First-principles data

Within DFT-r2SCAN, a random mixed crystal of CuGaSSe (space group I4̄2d, tetragonal) is found to have a formation enthalpy of -0.6 eV/atom.

Sn on Ga's site next to interstitial N in wurtzite GaN (space group P63mc) was studied in DFT-HSE06, where its (+1/+2) CTL above the VBM equals 1.32 eV, its (+1/+2) CTL below the CBM equals 1.88 eV, its (0/+1) CTL above the VBM equals 1.84 eV and its (0/+1) CTL below the CBM equals 1.36 eV.

Within r2SCAN+rVV10, a (101̄)-oriented Na₃YBr₆ surface (space group P2₁/c, monoclinic) (outermost layer Br, subsurface Br, Br and Na) is found to have an occupied surface-state level above the bulk VBM of 0.62 eV and an isotropic part of the surface stress tensor (positive for tension) of 0.2 N/m.

Within DFT-HSE06, a magnesium vacancy defect (Vac_Mg) in MgB₇ (space group Imma, orthorhombic) (crystallographic site 4e, x/a = 0, y/b = 0.25, z/c = 0.63) is found to have a (-1/0) CTL above the VBM of 0.67 eV, a (-1/0) CTL below the CBM of 1.49 eV, a (-2/-1) CTL above the VBM of 0.92 eV and a (-2/-1) CTL below the CBM of 1.23 eV.

RbSbS₂ (space group P1̄, triclinic) was studied in r2SCAN+rVV10, where its formation enthalpy equals -0.9 eV/atom.

Within r2SCAN+rVV10 with HSE06 band edges, the barium self-interstitial (Baᵢ) in BaMg₅Bi₄ (space group P3̄m1, trigonal) (remark: further charges may be stable) is found to have a (+1/+2) CTL above the VBM of 0.56 eV, a (+1/+2) CTL below the CBM of 0.03 eV, a (0/+1) CTL above the VBM of 0.58 eV and a (0/+1) CTL below the CBM of 0.01 eV.

Within DFT-HSE06, a chlorine atom occupying an oxygen lattice site (Cl_O) in rutile TiO₂ (remark: further charges may be stable) is found to have a ZPL position for hole capture by a center of charge 0 of 3.15 eV, a relaxation energy for hole capture in charge state 0 of 0.80 eV, an average vibrational quantum for hole capture by a center of charge 0 of 82 meV, a lower-bound estimate of the Huang–Rhys parameter S for hole trapping in charge state 0 of 9.8, a classical hole capture barrier from the configuration coordinate diagram (initial charge 0) of 1.73 eV and an emission maximum assuming radiative hole capture by a center of charge 0 of 2.35 eV.

A copper vacancy defect (Vac_Cu) in Cu₂CdSiSe₂S₂ (space group C2, monoclinic) (growth conditions most conducive to defect formation) was studied in r2SCAN with HSE06 band edges, where its defect formation energy E^f for a mid-gap Fermi level equals 0.21 eV.